Computed values

Formula; Space group; Case; Method; Remark; Result
TiSi2; Cmcm; dissolved Ni, rich limits set by the pure elements or spontaneous vacancies, ignoring other compounds; DFT-r2SCAN; not checked against measurements; "equilibrium activation energy for diffusion by the interstitial mechanism, relative to its most stable site (Ti-rich limit) 4.52 eV; equilibrium activation energy for diffusion by the interstitial mechanism, relative to its most stable site (Si-rich limit) 3.81 eV"
TiSi; Pnma; dissolved Ta, rich limits set by the pure elements or spontaneous vacancies, ignoring other compounds; RPBE on r²SCAN geometries; not checked against measurements; "equilibrium activation energy for diffusion by the interstitial mechanism, relative to its most stable site (Ti-rich limit) 6.45 eV; equilibrium activation energy for diffusion by the interstitial mechanism, relative to its most stable site (Si-rich limit) 7.93 eV"
niobium disilicide; P6₂22; Ti impurity, rich limits set by the pure elements or spontaneous vacancies, ignoring other compounds; optB86b-vdW on r²SCAN geometries; not checked against measurements; "equilibrium activation energy for diffusion by the interstitial mechanism, relative to its most stable site (Nb-rich limit) 4.29 eV; equilibrium activation energy for diffusion by the interstitial mechanism, relative to its most stable site (Si-rich limit) 5.88 eV"
ditantalum nitride; P3̄1m; Mg impurity, rich limits set by the pure elements or spontaneous vacancies, ignoring other compounds; RPBE on r²SCAN geometries; not checked against measurements; "equilibrium activation energy for diffusion by the interstitial mechanism, relative to its most stable site (Ta-rich limit) 8.04 eV; equilibrium activation energy for diffusion by the interstitial mechanism, relative to its most stable site (N-rich limit) 9.22 eV"
molybdenum disilicide; I4/mmm; Nb impurity, rich limits set by the pure elements or spontaneous vacancies, ignoring other compounds; optB86b-vdW on r²SCAN geometries; "not checked against measurements; may not be converged with the cell's size; this route is in doubt"; "equilibrium activation energy for diffusion by the interstitial mechanism, relative to its most stable site (Mo-rich limit) 8.21 eV; equilibrium activation energy for diffusion by the interstitial mechanism, relative to its most stable site (Si-rich limit) 9.59 eV"
Mo3Si; Pm-3n; dissolved Os, rich limits set by the pure elements or spontaneous vacancies, ignoring other compounds; DFT-r2SCAN; "not checked against measurements; a lower, disordered structure isn't counted; this route is in doubt"; "equilibrium activation energy for diffusion by the interstitial mechanism, relative to its most stable site (Mo-rich limit) 7.70 eV; equilibrium activation energy for diffusion by the interstitial mechanism, relative to its most stable site (Si-rich limit) 7.81 eV"
Ta₄N₅; I4/m; Mn impurity, rich limits set by the pure elements or spontaneous vacancies, ignoring other compounds; PBEsol on r²SCAN geometries; not checked against measurements; "equilibrium activation energy for diffusion by the interstitial mechanism, relative to its most stable site (Ta-rich limit) 5.42 eV; equilibrium activation energy for diffusion by the interstitial mechanism, relative to its most stable site (N-rich limit) 6.65 eV"
nickel disilicide; Fm3̄m; Zn impurity, rich limits set by the pure elements or spontaneous vacancies, ignoring other compounds; PBEsol on r²SCAN geometries; not checked against measurements; "equilibrium activation energy for diffusion by the interstitial mechanism, relative to its most stable site (Ni-rich limit) 5.37 eV; equilibrium activation energy for diffusion by the interstitial mechanism, relative to its most stable site (Si-rich limit) 4.69 eV"
zirconium mononitride; Fm3̄m; Nb impurity, rich limits set by the pure elements or spontaneous vacancies, ignoring other compounds; DFT-r2SCAN; not checked against measurements; "equilibrium activation energy for diffusion by the interstitial mechanism, relative to its most stable site (Zr-rich limit) 10.25 eV; equilibrium activation energy for diffusion by the interstitial mechanism, relative to its most stable site (N-rich limit) 12.47 eV"
titanium diboride; P6/mmm; Re impurity, rich limits set by the pure elements or spontaneous vacancies, ignoring other compounds; optB86b-vdW on r²SCAN geometries; "not checked against measurements; may not be converged with the cell's size; this route is in doubt"; "equilibrium activation energy for diffusion by the interstitial mechanism, relative to its most stable site (Ti-rich limit) 10.17 eV; equilibrium activation energy for diffusion by the interstitial mechanism, relative to its most stable site (B-rich limit) 13.46 eV"
ZrC; Fm-3m; dissolved Ir, rich limits set by the pure elements or spontaneous vacancies, ignoring other compounds; RPBE on r²SCAN geometries; not checked against measurements; "equilibrium activation energy for diffusion by the interstitial mechanism, relative to its most stable site (Zr-rich limit) 4.93 eV; equilibrium activation energy for diffusion by the interstitial mechanism, relative to its most stable site (C-rich limit) 5.81 eV"
iridium dioxide; P4₂/mnm; Rh impurity, rich limits set by the pure elements or spontaneous vacancies, ignoring other compounds; DFT-r2SCAN; not checked against measurements; "equilibrium activation energy for diffusion by the interstitial mechanism, relative to its most stable site (Ir-rich limit) 5.28 eV; equilibrium activation energy for diffusion by the interstitial mechanism, relative to its most stable site (O-rich limit) 8.14 eV"